Computed values

Rh5PtAl6 intermetallic (Cmmm) by optB86b-vdW (remark: doubtful: it includes the strain energy of another functional's geometry) => formation energy per atom -1.04 eV atom⁻¹